First-principles data

According to PET-MAD-S 1.6 (machine-learned potential), tetragonal Na$_{2}$CaZnF$_{6}$ in P4/mmm, No. 123 has a lowest optical phonon frequency at Γ (imaginary shown as negative) of -127.5 cm^-1.